Computed values

Crystal  Space group  System  Functional  P-wave modulus M at small strain [GPa]
GaSb (gallium antimonide)  F-43m  uniaxial strain εzz, z ⊥ (111), εxx = εyy = εxy = 0  DFT (r2SCAN)  111
Ga2O3 (gallium oxide)  C2/m  monoclinic β-Ga₂O₃ type, a > c > b, β = 104°, strained along the (010) normal with no transverse strain  DFT (r2SCAN)  354